r²SCAN+rVV10//rev-vdW-DF2 predicts that the reaction MoCpCl2* → MoCpCl* + Cl* on Mo(110) (remark: the same calculation in rev-vdW-DF2 missed its lab check; the saddle has no imaginary mode on a rigid slab; the saddle is mainly another motion than the bond's breaking) has an activation energy from the adsorbed reactant of 0.24 eV. optB88-vdW//rev-vdW-DF2 gives the reaction CHCHC(C(C)(CH))CHCHC* → CHCHCCHCHC* + CHCC* on Ru(10-11) (remark: the same calculation in rev-vdW-DF2 missed its lab check) an activation energy from the adsorbed reactant of 0.99 eV.